{"compound": "α-cristobalite SiO2(101) with 4.9 single silanols per nm²", "system": "C atom (in C2H7OSi; bonded to 3 H and Si; one of 2 alike) of the adsorbed product of the step O-SiMe2(NMe2)* + H2O → O-SiMe2(OH)* + HNMe2 (earlier: SiMe2(NMe2)2 binds at O-H and loses NMe2 as HNMe2), coverage 0.61 per nm²", "method": "r²SCAN ΔSCF on r²SCAN+rVV10 geometries", "remark": "not checked against measurements; the product may have lower forms", "C 1s core-level binding energy minus that of C bonded to 3 H and one Si in SiMe2(NMe2)2(g) [eV]": 0.34, "initial-state C 1s binding-energy shift vs. C bound to 3 H and Si in gas-phase bis(dimethylamino)dimethylsilane [eV]": 0.70, "ΔE_final(C 1s) (screening part of the BE shift, vs C bonded to 3 H and Si in gas-phase SiMe2(NMe2)2) [eV]": -0.36}
{"compound": "surface-hydroxylated m-HfO2(-111) (2.3 OH_t and 2.3 OH_br per nm²)", "system": "C atom (bonded to 3 H and In, and to Hf of the surface) of intact adsorbed InMe3, coverage = 0.76/nm2", "method": "r²SCAN ΔSCF on r²SCAN+rVV10 geometries", "remark": "not checked against measurements", "chemical shift ΔEb of the C 1s core level relative to C with 3 H and one In as bonded neighbours in an isolated In(CH3)3 molecule [eV]": -0.90, "initial-state part of the C 1s shift (relative to C bonded to 3 H and In in gaseous InMe3) [eV]": 0.47, "final-state (screening) part of the C 1s shift (relative to C bonded to 3 H and In in gaseous InMe3) [eV]": -1.37}
{"compound": "bare (101) surface of anatase TiO2", "system": "C atom (in C5HF6O2; bonded to H and 2 C) of reacted hexafluoroacetylacetone (enol) (split into C5HF6O2 (on Ti) and H (on O)), coverage = 0.86/nm2", "method": "PBEsol ΔSCF on r²SCAN+rVV10 geometries", "remark": "not checked against measurements; other products may be lower", "C 1s core-level shift relative to C bonded to H and 2 C in gas-phase Hhfac [eV]": -1.54}
{"compound": "Si(100)-(2×1), with one Cl on each dimer atom", "system": "C atom (in C2H6Ga; bonded to 3 H and Ga; one of 2 alike) of reacted GaMe3 (split into C2H6ClGa (with Cl from the slab, with no bond to the surface) and CH3 (on Si)), coverage 0.85 per nm²", "method": "PBEsol ΔSCF on r²SCAN+rVV10 geometries", "remark": "not checked against measurements; other products may be lower", "chemical shift ΔEb of the C 1s core level relative to C with 3 H and one Ga as bonded neighbours in an isolated Ga(CH3)3 molecule [eV]": -0.44}
{"compound": "clean α-Al2O3(0001) slab", "system": "C atom (bonded to 3 H and C) of intact adsorbed acetic acid, coverage = 0.73/nm2", "method": "PBEsol ΔSCF on r²SCAN+rVV10 geometries", "remark": "not checked against measurements; at best metastable, as a reacted form is lower", "C 1s core-electron binding energy shift (ΔCEBE) relative to C bound to 3 H and C in an isolated AcOH molecule [eV]": -0.43}
{"compound": "Si-terminated bare CoSi2(111) surface (outermost trilayer Si-Co-Si)", "system": "C atom (in C4H12NSi; bonded to 3 H and C; one of 2 alike) of reacted SiH3(NEt2) (split into C4H12NSi (on Co and Si) and H (on Co and Si)), coverage = 0.91/nm2", "method": "RPBE ΔSCF on r²SCAN+rVV10 geometries", "remark": "not checked against measurements; other products may be lower", "core-level C 1s binding-energy shift (relative to C bonded to 3 H and C in gaseous SiH3(NEt2), after adding the adsorbate-free surface's work function) [eV]": -0.65}
{"compound": "bare RuAl(110)", "system": "C atom (bonded to 3 H and B, and to Ru of the surface; one of 2 alike) of intact adsorbed BMe3, coverage 1.00 per nm²", "method": "r²SCAN ΔSCF on r²SCAN+rVV10 geometries", "remark": "not checked against measurements", "core-level C 1s binding-energy shift (relative to C bonded to 3 H and B in gaseous BMe3, after adding the adsorbate-free surface's work function) [eV]": -1.51, "initial-state part of the C 1s shift (relative to C bonded to 3 H and B in gaseous BMe3, after adding the adsorbate-free surface's work function) [eV]": 1.41, "final-state (screening) part of the C 1s shift (relative to C bonded to 3 H and B in gaseous BMe3, after adding the adsorbate-free surface's work function) [eV]": -2.92}
{"compound": "pristine am-InGaZnO4 surface", "system": "C atom (bonded to 3 H and N; one of 8 alike) of intact adsorbed Hf(NMe2)4, coverage = 0.86/nm2", "method": "HSE06 ΔSCF on r²SCAN+rVV10 geometries", "remark": "not checked against measurements; one small patch, and a learned potential made the glass; partly dissociated, with a bond stretched by over 18%", "C 1s binding energy shift relative to C bonded to 3 H and one N in gas-phase TDMAH [eV]": 0.55}
{"compound": "(2×2)-O/Ru(0001) (0.25 ML, hcp hollow)", "system": "C atom (bonded to O, and to Ru of the surface) of intact adsorbed CO, coverage = 0.99/nm2", "method": "RPBE ΔSCF on r²SCAN+rVV10 geometries", "remark": "not checked against measurements", "C 1s binding energy shift relative to C bonded to O in gas-phase CO (work function of the adsorbate-free surface added) [eV]": -5.66}
{"compound": "clean Co(0001) surface", "system": "C atom (in CH3; bonded to 3 H, and to 3 Co of the surface; one of 2 alike) of reacted GaMe3 (split into CH3Ga (on Co) and 2 × CH3 (on Co)), coverage = 1.19/nm2", "method": "RPBE ΔSCF on r²SCAN+rVV10 geometries", "remark": "not checked against measurements; other products may be lower", "ΔEB(C 1s) relative to gas-phase TMGa (C bound to 3 H and Ga), with Φ of the adsorbate-free surface added to the adsorbate's EB [eV]": -0.83}
{"compound": "hydroxylated monoclinic ZrO2 (-111) facet with 4.5 μ-OH groups per nm²", "system": "C atom (in C3H7Cl2Si; bonded to 3 H and C) of reacted Si(nPr)Cl3 (split into C3H7Cl2Si (on O and Zr) and Cl (on Zr)), coverage = 0.75/nm2", "method": "HSE06 ΔSCF on r²SCAN+rVV10 geometries", "remark": "not checked against measurements; other products may be lower", "core-level C 1s binding-energy shift (relative to C bonded to 3 H and C in gaseous Si(nPr)Cl3) [eV]": -1.59}
{"compound": "Al2O3/4H-SiC(0001)", "system": "C atom (bonded to 4 Si at 1.88 to 1.90 Å; 1.5 Å into the 4H-SiC from the interface at the Si face (0001) of 4H-SiC) in a stack", "method": "r²SCAN ΔSCF on HSE06 geometries", "remark": "atoms' shifts narrowly missed their lab check; one small model of the interface", "C 1s CLS vs. mean BE inside 4H-SiC [eV]": -0.06}
{"compound": "bare NiSi (010) substrate (Pnma axes, b < a, c)", "system": "C atom (in C8H13Pt; bonded to 3 H and Pt; C-Pt 2.06 Å) of reacted Pt(MeCp)Me3 (split into C8H13Pt (on Si) and CH3 (on Si)), coverage = 0.89/nm2", "method": "RPBE ΔSCF on r²SCAN+rVV10 geometries", "remark": "not checked against measurements; the thin slab distorts; the surface is metastable, as it has a lower form; other products may be lower", "ΔBE(C 1s) vs. C bonded to 3 H and Pt in MeCpPtMe3(g), after adding the work function Φ of the adsorbate-free surface [eV]": -0.62}
{"compound": "clean Cu(111) surface", "system": "C atom (bonded to 3 H and S) of intact adsorbed MeSH, coverage = 1.14/nm2", "method": "r²SCAN ΔSCF on r²SCAN+rVV10 geometries", "remark": "not checked against measurements", "core-level C 1s binding-energy shift (relative to C bonded to 3 H and S in gaseous MeSH, after adding the adsorbate-free surface's work function) [eV]": -1.38, "initial-state part of the C 1s shift (relative to C bonded to 3 H and S in gaseous MeSH, after adding the adsorbate-free surface's work function) [eV]": 1.25, "final-state (screening) part of the C 1s shift (relative to C bonded to 3 H and S in gaseous MeSH, after adding the adsorbate-free surface's work function) [eV]": -2.63}
{"compound": "clean W(110) surface", "system": "C atom (in C10H9ClHf; bonded to H, 2 C and Hf; one of 7 alike) of reacted HfCp2Cl2 (split into C10H9ClHf (on W), H (on W) and Cl (on W)), coverage = 0.88/nm2", "method": "RPBE ΔSCF on r²SCAN+rVV10 geometries", "remark": "not checked against measurements; other products may be lower; a charge-transfer final state, so the main line may lie higher", "core-level C 1s binding-energy shift (relative to C bonded to H, 2 C and Hf in gaseous HfCp2Cl2, after adding the adsorbate-free surface's work function) [eV]": -0.76}
{"compound": "ordered Hf0.5Zr0.5O2", "space_group": "#7", "system": "pair made of the hydrogen interstitial and carbon replacing oxygen (H_i–C_O), polar orthorhombic phase, Hf and Zr in alternate (001) planes, charge +1, on the O site with 2 Zr at 2.04 to 2.16 Å and 1 Hf at 2.13 Å, atom: C with 1 H at 1.09 Å, 1 O at 1.55 Å, 1 Zr at 2.12 Å and 1 Hf at 2.21 Å, part of the defect", "method": "r²SCAN ΔSCF", "remark": "such values missed their lab check", "C 1s BE shift referenced to the carbon-on-oxygen defect with charge -2 [eV]": 3.67, "initial-state C 1s binding-energy shift with respect to the C_O defect with charge -2 [eV]": 3.01, "final-state contribution to the C 1s core-level shift relative to C on the O site in charge state -2 [eV]": 0.66}
{"compound": "clean Mo(110) surface", "system": "C atom (bonded to H, 2 C and Ru, and to Mo of the surface; one of 2 alike) of intact adsorbed RuCp2, coverage = 0.89/nm2", "method": "r²SCAN ΔSCF on r²SCAN+rVV10 geometries", "remark": "not checked against measurements; partly dissociated, with a bond stretched by over 18%", "C 1s core-level shift (CLS) referenced to C with one H, 2 C and one Ru as neighbors in the free ruthenocene molecule, with the adsorbate-free substrate's work function added [eV]": -1.14, "initial-state part of the C 1s shift (relative to C bonded to H, 2 C and Ru in gaseous RuCp2, after adding the adsorbate-free surface's work function) [eV]": 1.42, "final-state (screening) part of the C 1s shift (relative to C bonded to H, 2 C and Ru in gaseous RuCp2, after adding the adsorbate-free surface's work function) [eV]": -2.56}
{"compound": "buckled-dimer Si0.5Ge0.5(100)p(2×2) surface without adsorbates", "system": "C atom (in C4H12NSi; bonded to 3 H and N; one of 2 alike) of reacted SiMe2(NMe2)2 (split into C4H12NSi (on Ge and Si) and C2H6N (on Si)), coverage = 0.82/nm2", "method": "HSE06 ΔSCF on r²SCAN+rVV10 geometries", "remark": "not checked against measurements; one random arrangement of the alloy; other products may be lower", "C 1s core-level binding energy minus that of C bonded to 3 H and one N in SiMe2(NMe2)2(g) [eV]": -0.06}